Computed values

[PBE0-D3(BJ)] gaseous TiF4, 10 Pa in 100 Pa of N2 (remark: not checked against measurements): common logarithm of the equilibrium monomer content at 100 °C, as a fraction of formula units = 0.0, common logarithm of the equilibrium monomer content at 200 °C, as a fraction of formula units = 0.0, common logarithm of the equilibrium monomer content at 300 °C, as a fraction of formula units = 0.0, common logarithm of the equilibrium monomer content at 400 °C, as a fraction of formula units = 0.0
[ωB97M-V//ωB97X-D3(BJ)] gas-phase dissociation SnMe3F⁺ → SnMe3 + F⁺ (remark: not checked against measurements): energy change on dissociation at 0 K = 13.54 eV
[harmonic transition-state theory on r2SCAN+rVV10//rev-vdW-DF2] the reaction CH3Cl* → CH3* + Cl* on N/Ti-terminated TiN(100) (remark: the same calculation in rev-vdW-DF2 missed its lab check on barriers; a structure isn't fully relaxed): lg(k_fwd/s⁻¹) at 200 °C = 13.0, lg(k_fwd/s⁻¹) at 300 °C = 13.1, lg(k_fwd/s⁻¹) at 400 °C = 13.1, lg(k_rev/s⁻¹) at 300 °C, site-normalised, unit coverages = -3.8, log10 of the reaction probability per gas-surface collision at 300 °C = 0.0
[optB88-vdW//rev-vdW-DF2] Al(CH3)2* + RuCl4* → Al(CH3)2Cl* + RuCl3* on RuAl(100) (Al termination) (remark: the same calculation in rev-vdW-DF2 missed its lab check): Ea relative to separately adsorbed reactants = 0.10 eV
[optB88-vdW//rev-vdW-DF2] the reaction AlH(acac)* → Al(acac)* + H* on Al/Sc-terminated Al3Sc(111), acac: acetylacetonate (remark: the same calculation in rev-vdW-DF2 missed its lab check): reaction barrier measured from the adsorbed reactant = 0.39 eV
[r2SCAN meta-GGA] cubic InSb(110) (space group F-43m), 18.5 Å slab model cleaved across an interlayer gap of 2.32 Å, relaxed with (1×1) periodicity, each face ending in In and Sb, In atom 2.49 Å deeper than the atom nearest the vacuum: outward displacement from the ideal bulk position = 0.11 Å, in-plane displacement from the bulk position = 0.03 Å, partial charge from Bader analysis = 0.49 e, shortest indium-antimony distance = 2.851 Å
[ωB97X-D3(BJ)] gas-phase oxidative addition IrCp(CO) + NH3 → IrH(NH2)Cp(CO): singlet TS entropy relative to isolated reactants (T = 298 K, p = 1 bar) = -162.9 J/(mol K), ΔZPE‡ (singlet, relative to separated reactants) = -1.6 kJ mol⁻¹
[DLPNO-CCSD(T)/CBS//B3LYP-D4 plus ωB97M-V/SMD solvation] aqueous-phase reaction of H2O with SiH2(OH)-SiH2F (Si cluster model) that breaks the Si-Si bond, associative reaction in pure water with 3 more waters included explicitly (remark: this method missed its lab check): ΔGRC relative to isolated reactants (T = 25 °C) = 18.1 kJ mol⁻¹, Gibbs energy change at 25 °C on going from the separated reactants to transition state 1 (Si-O formation accompanied by 2 H transfers) = 90.0 kJ mol⁻¹, Gibbs energy of the addition intermediate at 25 °C measured from the isolated reactants = 85.7 kJ mol⁻¹, Gibbs free energy of TS2 (Si–Si cleavage with 2 H transfers) relative to the separated reactants at 25 °C = 117.3 kJ mol⁻¹, Gibbs free energy change from the separated reactants to the product complex at 25 °C = -99.0 kJ mol⁻¹
[r2SCAN meta-GGA] Re substituting for Mo at the Σ3 (111)[1-10] symmetric tilt grain boundary in bcc Mo, one Re atom per 0.17 nm² of boundary, pulled along its normal at 0 K with the lateral lattice held, 30-site bicrystal 4.5 Å across at its narrowest with boundaries 14 Å apart, strain counted from the clean bicrystal's length: distance between the Mo-Mo neighbours that the load stretches most (at the highest stress) = 3.69 Å, radius of the largest void, to the nearest nucleus (at the highest stress) = 2.5 Å, largest lateral slip between neighbouring atoms (at the highest stress) = 0.0 Å
[r2SCAN meta-GGA] interstitially incorporated Mo in amorphous Zr2Al2O7, charge q = 0, average of all cells (remark: not checked against measurements; a learned potential made the glass): barrier for 10 Å migration out of its deepest site = 3.86 eV
[HSE06 hybrid DFT] InGaZnO4 (space group P2/m), Zn on Ga's site next to interstitial H, Ga and Zn ordered in rows, charge +1, spin 1/2, about C1 symmetry, nucleus: H with 1 O at 0.97 Å, part of the defect, 3.55 Å from the atom with the most spin: weakest principal component of the ¹H hyperfine interaction = -1.12 MHz, ¹H A-tensor principal component of second-largest magnitude = -1.56 MHz, ¹H HFC Azz (principal value of largest magnitude) = 2.62 MHz
[HSE06 hybrid DFT] t-Hf0.5Zr0.5O2 (space group P42/nmc) with 6.25% Si on cation sites and 3.12% uncompensated V_O per O site, stress-free, Hf15Zr15Si2O62 SQS supercell, one configuration (remark: not checked against measurements; the tetragonal cell is distorted, and is tetragonal only on average): calculated bandgap (counting any defect levels) = 1.79 eV